ordered Ga$_{0.125}$Al$_{0.875}$N (space group Cm, No. 8), gadolinium atom occupying a gallium lattice site, ordered alloy
functional: DD-RSH-CAM
remark: 4f levels left out
transition level above valence band (+1/0): 0.86 eV
transition level below conduction band (+1/0): 5.12 eV

BCl$_{3}$ on Ge(100)(2×1) with a single SH and a single H on each dimer, the SH groups aligned on one side of the row, molecularly adsorbed at 0.78 per nm²
functional: r2SCAN+rVV10
deformation energy of the surface: 0.28 eV
deformation energy of the adsorbate: 1.14 eV
interaction energy of the deformed adsorbate and surface: -2.04 eV
nonlocal dispersion term of the adsorption energy: -0.40 eV
zero-point energy change on adsorption: 0.01 eV
highest harmonic wavenumber of the adsorbate: 771 cm-1

gas-phase ligand-exchange reaction CrO$_{2}$Cl$_{2}$ + SiH(CH$_{3}$)$_{3}$ → CrH(O)$_{2}$Cl + SiCl(CH$_{3}$)$_{3}$
functional: transition-state theory with Eckart tunneling on r2SCAN-D4//ωB97X-D3(BJ)
remark: not checked against measurements
log10 of the rate constant in cm³ molecule⁻¹ s⁻¹ (100 °C, high-pressure limit): -25.3
log10 of the rate constant in cm³ molecule⁻¹ s⁻¹ (200 °C, high-pressure limit): -23.2
log10 of the rate constant in cm³ molecule⁻¹ s⁻¹ (300 °C, high-pressure limit): -21.7
log10 of the rate constant in cm³ molecule⁻¹ s⁻¹ (400 °C, high-pressure limit): -20.7

gaseous AlOI, name: iodooxoaluminium
functional: binary-encounter-Bethe (BEB) theory on Hartree-Fock orbitals with an ωB97M-V threshold
remark: this method missed its lab check
peak total electron-impact ionization cross section: 9.37 Å²

monoclinic (P21/c) HfO2 with Sr on 6.25% of the cation sites and Mo on 6.25% of the cation sites, stress-free, one quasi-random Hf28Sr2Mo2O64 cell
functional: r2SCAN+rVV10
mean static permittivity (at fixed strain): 19.9
lowest principal static permittivity (at fixed strain): 16.0
middle principal static permittivity (at fixed strain): 21.2
highest principal static permittivity (at fixed strain): 22.4

As on Ga's site with added H near the interface of Al2O3 on As-terminated In0.5Ga0.5As(001), 2.3 Å into the In$_{0.5}$Ga$_{0.5}$As from its upper (001) interface with Al$_{2}$O$_{3}$, arsenic-terminated (interface 1)
functional: TASK
remark: one site in one model; the same calculation in HSE06 missed its lab check
transition level above valence band of In0.5Ga0.5As (+1/-1): 0.64 eV

adsorbed CCHCHCHCC on Ir(100)
functional: optB88-vdW//rev-vdW-DF2
remark: the same calculation in rev-vdW-DF2 missed its lab check
formation energy (against CH4(g) and H2(g)): 5.80 eV

amorphous In-Ga-Zn-O (In:Ga:Zn = 1:3:6), Zn atom (neighbours O at 1.90, 1.92, 2.00 and 2.13 Å; nearest metal Zn at 2.78 Å; 2.34 Å from the defect) at an O vacancy (charge +2; the missing O was bonded to 1 Ga and 2 Zn; nearest metals Zn at 2.3 Å, Zn at 2.4 Å, Ga at 2.5 Å, Zn at 2.9 Å and Ga at 3.0 Å)
functional: r2SCAN ΔSCF
remark: not checked against measurements; a learned potential made the glass; without the cell's charged background, about 0.2 eV higher per unit of positive charge
core-level Zn 2p binding-energy shift (relative to its element's mean in the defect-free film): 0.72 eV

clean C54-TiSi$_{2}$(001), surface Si atom (bonded to H, Si and 4 Ti; level with the adsorbate-free surface's top heavy atom) beside reacted H2Se (split into HSe (on Si and Ti) and H (on Si and Ti)), adsorbed at a surface density of 0.64 × 10¹⁴ per cm²
functional: r2SCAN ΔSCF on r2SCAN+rVV10 geometries
remark: its lab check passed, but had no case like this; the thin slab distorts; the surface is metastable, as it has a lower form; other products may be lower
core-level Si 2p3/2 binding energy (from the Fermi level, calibrated to one measured line): 99.50 eV
core-level Si 2p3/2 binding-energy shift (relative to the substrate's own line): 0.53 eV
initial-state part of the Si 2p3/2 shift (relative to the substrate's own line): 0.63 eV
final-state (screening) part of the Si 2p3/2 shift (relative to the substrate's own line): -0.10 eV

loss of one CH$_{3}$CH(CH$_{2}$)CH$_{3}$ ligand from Al(CH$_{3}$CH(CH$_{2}$)CH$_{3}$)3Cl* to form Al(CH$_{3}$CH(CH$_{2}$)CH$_{3}$)2Cl* + CH$_{3}$CH(CH$_{2}$)CH$_{3}$* on the aluminum/ruthenium-terminated RuAl(110) facet
functional: harmonic transition-state theory on RPBE//rev-vdW-DF2
remark: a lower path, on which other bonds change too, may exist
log10 of the forward rate constant in s⁻¹ (200 °C): 6.5
log10 of the forward rate constant in s⁻¹ (300 °C): 7.7
log10 of the forward rate constant in s⁻¹ (400 °C): 8.6
log10 of the backward rate constant in s⁻¹ (300 °C, per site at unit coverages): -1.4

Ru(0001) surface with a (2×2) overlayer of O in hcp hollows at 0.25 ML coverage, gain peak (mostly the scissor of CH2 bonded to C and Ru) in the infrared difference spectrum (after less before, reacting groups only, field normal to the surface, 20 cm-1 line width) of the step Pt(MeCp)Me3 → C9H15Pt* + H* (Pt(MeCp)Me3 dissociates at a C-H bond of the ring's methyl), in-plane cell area of 1.0 nm²
functional: r2SCAN+rVV10
remark: such values missed their lab check in r2SCAN+rVV10; the product may have lower forms
harmonic wavenumber: 1400 cm-1

MgZnO$_{2}$ (Pmc2₁) containing 6.6×10²⁰ cm⁻³ In dopants on Zn sites (In occupancy of 3.12% of the Zn sites), non-SOC calculation, ordered alloy host at its undoped r2SCAN lattice constants, periodic neutral impurity array
functional: LAK on r2SCAN geometries
remark: the same calculation in HSE06 missed its lab check
theoretical change in the band gap (undoped host with as many electrons in jellium): -0.004 eV
rise of the absorption edge (undoped host with as many electrons in jellium): 0.742 eV
optical effective mass (undoped host with as many electrons in jellium): 0.440 m_e
unscreened plasma energy (undoped host with as many electrons in jellium): 1.44 eV

monoclinic O$_{2}$Zr (space group P2$_{1}$/c, No. 14), carbon interstitial, total spin moment of 0 μB in the +2 charge state and 1 μB in the +1 charge state
functional: HSE06 + one-dimensional multiphonon theory
remark: one charge is never the lowest (negative U); from an extrapolated curve; other routes probably dominate; depends on where the coupling is taken; such values missed their lab check badly, and real capture can be far faster
direct multiphonon capture cross-section at 300 K (electron capture at charge +2): 1.7e-15 cm²
direct multiphonon capture cross-section at 150 K (electron capture at charge +2): 3e-15 cm²
direct multiphonon capture cross-section at 450 K (electron capture at charge +2): 1.3e-15 cm²
direct multiphonon capture coefficient at 300 K (electron capture at charge +2): 1.1e-08 cm³/s
activation energy of the capture cross-section near 300 K (electron capture at charge +2): -0.02 eV

reaction AlH3(N(CH3)3)* → AlH2(N(CH3)3)* + H* on Al-terminated θ-CuAl2(001) precovered with 2.2 Me-amd per nm², 1.83 nm² cell, Me-amd: N,N'-dimethylacetamidinate
functional: rev-vdW-DF2
remark: the layer has a lower arrangement that the search missed; the layer rearranges into a higher form than its reference, and a lower one may exist
Al-H distance in the transition state (breaking bond): 2.80 Å
magnitude of the transition state's imaginary frequency (rigid slab): 317 cm-1
net Bader charge on the adsorbate in the transition state: -1.18 e
zero-point correction to the forward barrier: -0.09 eV

OH-terminated amorphous InGaZnO$_{4}$ (6.9 OH nm⁻²), reaction O-H* + W(NtBu)2(NMe2)2 → O-W(NtBu)2(NMe2)* + HNMe2 (first ligand exchange), in-plane supercell area of 1.16 nm²
functional: r2SCAN+rVV10
remark: one patch of a glass that a learned potential made
length of the new W-O bond in the product: 1.89 Å

the aqueous oxidation of the Si-Si bond of SiH(SiH3)2-SiH3 (a cluster model of silicon) by HO2⁻, no further explicit waters, etchant at 1 mol/L, an alternative to the lowest path found, multistep oxidation
functional: ωB97M-V/C-PCM//B3LYP-D4
remark: this method missed its lab check; rough, as a constrained structure stands in for a saddle; with so few waters the barrier may be far off
Gibbs energy barrier at 25 °C (largest rise from the reactants or any minimum reached first): 30.3 kJ/mol